DFT results

Calculations on rhombohedral O2 W1 Zn1 [R-3m] with RPA@r²SCAN yield a formation energy from the elements of -1.22 eV atom⁻¹.

With LDA, we obtain for monoclinic Cd1 Pb3 Se1 Te3 [Cm] (2 GPa) a calculated smallest valence-to-conduction band gap at the same k-point of 0.823 eV.